DFT results

Compound	Space group	System	Theory	Result
Cu3NS4	I-42m	on the lattice of Cu3BS4	r2SCAN+D3(BJ)	density of states within about 0.2 eV of the Fermi level 0.281 states/eV per atom
VNbC2	P-6m2	at 5 GPa	PBEsol+SOC	density of states within about 0.2 eV of the Fermi level 0.531 states/eV per atom; mean Fermi velocity 3.790 10⁵ m/s